DFT results

At the PBEsol on HSE06 geometries level, the P$_\text{In}$-P$_\text{In}$ associate in zinc-blende indium phosphide (No. 216) (charge -1, spin 1/2, about C1 symmetry, nucleus: In with 4 P at 2.55 to 2.58 Å, 3.83 Å from the atom with the most spin) (remark: this charge is never the stable one) shows a Voronoi spin population of the atom of 0.019 electrons.
At the r²SCAN on HSE06 geometries level, Ga on Al's site next to Ga on Al's site in alpha-Al2O3 (R-3c) (charge -1, spin 1/2, about C1 symmetry, nucleus: O with 2 Al at 1.79 to 1.86 Å and 2 Ga at 1.99 to 2.00 Å, 2.0 Å from the atom with the most spin) (remark: this charge is never the stable one) shows a Voronoi spin population of the atom of 0.107 electrons.
At the r²SCAN on HSE06 geometries level, the S$_\text{C}$-Ti$_\text{Si}$ associate in 4H-silicon carbide (4H polytype, charge 0, spin 1, on the quasi-cubic site of C and the quasi-cubic site of Si, about C3v symmetry, nucleus: Ti with 4 C at 2.05 to 2.50 Å and 1 S at 2.31 Å, part of the defect and with the most spin) shows a Voronoi spin population of the atom of 1.146 electrons.
At the HSE06 hybrid DFT level, the Zn$_\text{Si}$-Ni$_\text{i}$ associate in diamond cubic silicon (charge -1, spin 1/2, about Cs symmetry, nucleus: Si with 4 Si at 2.33 to 2.45 Å and 1 Ni at 2.34 Å, 2.34 Å from the atom with the most spin, mean of 2 alike) shows a Voronoi spin population of the atom of -0.008 electrons, a s-projected spin magnetization within the atom's PAW sphere of -0.003 electrons, a p-projected spin magnetization within the atom's PAW sphere of -0.009 electrons and an integrated d spin density inside the atomic PAW sphere of 0.004 electrons.
At the PBEsol on HSE06 geometries level, the Cl$_\text{O}$-O$_\text{i}$ associate in monoclinic zirconium dioxide (charge -2, spin 1/2, on the O site with 3 Zr at a mean 2.09 Å, about C1 symmetry, nucleus: Zr with 7 O at 2.06 to 2.28 Å, 3.15 Å from the atom with the most spin) shows a Voronoi spin population of the atom of 0.146 electrons.
At the DD-PBE0 on HSE06 geometries level, the Al$_\text{Hf}$-W$_\text{Hf}$ associate in monoclinic hafnia (No. 14) (charge -1, spin 1, about C1 symmetry, nucleus: Hf with 7 O at 2.03 to 2.27 Å, 3.3 Å from the atom with the most spin) shows a Voronoi spin population of the atom of 0.003 electrons.
At the DD-PBE0 on HSE06 geometries level, the Ga$_\text{Sn}$-In$_\text{Sn}$ associate in tetragonal rutile tin dioxide (charge -1, spin 1/2, about Cs symmetry, nucleus: Sn with 6 O at 2.05 to 2.09 Å, 3.61 Å from the atom with the most spin) shows a Voronoi spin population of the atom of 0.000 electrons.
According to HSE06 hybrid DFT, interstitial vanadium (V, which isn't a vacancy) in zinc-blende SiGe (F-43m) (an ordered alloy, charge +2, spin 3/2, about Td symmetry, nucleus: Si with 4 Ge at 2.40 Å, 6.07 Å from the atom with the most spin, mean of 12 alike) has a Voronoi spin population of the atom of 0.003 electrons and a p-projected spin magnetization within the atom's PAW sphere of 0.001 electrons.
At the HSE06 hybrid DFT level, F on O's site next to a vacancy of O in hexagonal La2O3 (P-3m1) (charge -1, spin 1, on the O site with 6 La at a mean 2.73 Å and the O site with 4 La at a mean 2.39 Å, about Cs symmetry, nucleus: La with 6 O at 2.41 to 3.04 Å, with the most spin) shows a Voronoi spin population of the atom of 0.470 electrons, a s-projected spin magnetization within the atom's PAW sphere of 0.007 electrons, a p-projected spin magnetization within the atom's PAW sphere of 0.019 electrons, an integrated d spin density inside the atomic PAW sphere of 0.162 electrons and a f-electron spin density integrated over the atomic PAW sphere of 0.021 electrons.
At the HSE06 hybrid DFT level, the Si$_\text{Y}$-V$_\text{O}$ associate in C-type yttria (charge +2, spin 1/2, on the Y site with 6 O at a mean 2.28 Å, about C1 symmetry, nucleus: Si with 4 O at 1.68 to 1.69 Å, part of the defect, 3.74 Å from the atom with the most spin) shows a Voronoi spin population of the atom of 0.010 electrons and a p-projected spin magnetization within the atom's PAW sphere of -0.001 electrons.
At the HSE06 hybrid DFT level, the Sc$_\text{Hf}$-Ti$_\text{Hf}$ associate in ordered Hf$_{0.5}$Zr$_{0.5}$O$_2$ (No. 7) (polar orthorhombic phase, Hf and Zr in alternate (001) planes, charge 0, spin 1/2, about C1 symmetry, nucleus: Ti with 7 O at 1.86 to 2.34 Å, part of the defect, 2.16 Å from the atom with the most spin) (remark: a lower, rearranged state exists) shows a Voronoi spin population of the atom of -0.032 electrons, a s-projected spin magnetization within the atom's PAW sphere of -0.001 electrons, a p-projected spin magnetization within the atom's PAW sphere of -0.003 electrons and an integrated d spin density inside the atomic PAW sphere of -0.031 electrons.
At the DD-PBE0 on HSE06 geometries level, Mn$_\text{Si}$ in Si$_2$N$_2$O (disilicon dinitride oxide) (No. 36) (charge -2, spin 5/2, about C1 symmetry, nucleus: Si with 1 O at 1.56 Å and 3 N at 1.75 Å, 3.13 Å from the atom with the most spin) shows a Voronoi spin population of the atom of 0.011 electrons.
According to DD-PBE0 on HSE06 geometries, the Al$_\text{Si}$-La$_\text{Hf}$ associate in zircon-type hafnium silicate (charge -1, spin 1/2, about C1 symmetry, nucleus: La with 8 O at 2.30 to 2.48 Å, part of the defect, 4.8 Å from the atom with the most spin) has a Voronoi spin population of the atom of 0.006 electrons.
At the PBEsol on HSE06 geometries level, Zn on Al's site next to a vacancy of N in wurtzite AlN (P63mc) (charge +1, spin 1/2, about Cs symmetry, nucleus: Al with 4 N at 1.87 to 1.92 Å, 2.99 Å from the atom with the most spin, mean of 2 alike) shows a Voronoi spin population of the atom of 0.004 electrons.
At the DD-PBE0 on HSE06 geometries level, In on Ge's site next to a vacancy of Ge in diamond-cubic Ge (Fd-3m) (at the measured lattice, charge -2, spin 1/2, about C2h symmetry, nucleus: Ge with 4 Ge at 2.45 to 2.49 Å, 4.61 Å from the atom with the most spin, mean of 2 alike) (remark: probably depends on the cell's size; sensitive to the k-mesh) shows a Voronoi spin population of the atom of -0.001 electrons.
According to r²SCAN on HSE06 geometries, the As$_\text{N}$-Mn$_\text{Ga}$ associate in wurtzite gallium nitride (charge +1, spin 3/2, about Cs symmetry, nucleus: Mn with 3 N at 1.89 to 1.90 Å and 1 As at 2.28 Å, part of the defect and with the most spin) has a Voronoi spin population of the atom of 2.971 electrons.
According to HSE06 hybrid DFT, the C$_\text{Si}$-Ti$_\text{Si}$ associate in beta-silicon nitride (charge -3, spin 1/2, about C1 symmetry, nucleus: Ti with 4 N at 1.91 to 2.07 Å, part of the defect and with the most spin) has a Voronoi spin population of the atom of 0.907 electrons, a s-projected spin magnetization within the atom's PAW sphere of 0.006 electrons, a p-projected spin magnetization within the atom's PAW sphere of 0.005 electrons and an integrated d spin density inside the atomic PAW sphere of 0.859 electrons.
According to HSE06 hybrid DFT, Fe$_\text{i}$ in zinc-blende gallium arsenide (charge +1, spin 3/2, about C3v symmetry, nucleus: Ga with 4 As at 2.45 to 2.47 Å, 4.75 Å from the atom with the most spin, mean of 3 alike) has a Voronoi spin population of the atom of 0.006 electrons, a s-projected spin magnetization within the atom's PAW sphere of 0.002 electrons and a p-projected spin magnetization within the atom's PAW sphere of 0.005 electrons.
According to HSE06 hybrid DFT, the Hf$_\text{Si}$-P$_\text{Si}$ associate in α-quartz silica (No. 154) (charge 0, spin 1/2, about C1 symmetry, nucleus: Hf with 5 O at 1.91 to 2.82 Å, part of the defect, 3.17 Å from the atom with the most spin) (remark: this charge is never the stable one) has a Voronoi spin population of the atom of 0.002 electrons and an integrated d spin density inside the atomic PAW sphere of 0.001 electrons.